First-principles data

Compound; Space group; Case; Functional; Remark; Result
platinum disulfide; Pnnm; -; GGA-PBE; -; DOS near EF (about ±0.2 eV) 0.430 states/eV per atom
molybdenum ditelluride; -; ultrathin sheet; GGA-PBEsol; doubtful; DOS near EF (about ±0.2 eV) 0.199 states/eV per atom
WRuN2; P63/mmc; -; DFT-LDA; -; DOS near EF (about ±0.2 eV) 0.733 states/eV per atom
Ge1 V3; P6_3/mmc; -; GGA-PBEsol; -; "DOS near EF (about ±0.2 eV) 1.468 states/eV per atom; DOS spin polarization near EF -1.88 %; largest local spin magnetic moment μ_spin 0.032 μ_B"
Ag4 Cd2 In1 Pd1; R-3m; -; GGA-PBEsol; -; DOS near EF (about ±0.2 eV) 0.294 states/eV per atom
Au1 Mn1; R-3m; -; GGA-PBEsol; "not the ground state; doubtful"; "DOS near EF (about ±0.2 eV) 0.463 states/eV per atom; DOS spin polarization near EF -27.25 %"
ordered CoNiSb0.5As1.5; Pmm2; pressurized to 20 GPa; GGA-PBEsol; -; DOS near EF (about ±0.2 eV) 0.527 states/eV per atom
C2 Hf1 N3 Nb2 Zr2; Imm2; -; GGA-PBEsol; -; DOS near EF (about ±0.2 eV) 0.317 states/eV per atom